DFT (LDA) run on InGa2B2N5 in P1 (remark: doubtful: it includes the strain energy of another functional's geometry) finished: mixing energy relative to InGa4N5 and InB4N5 in the Cm structure = 84.71 meV/atom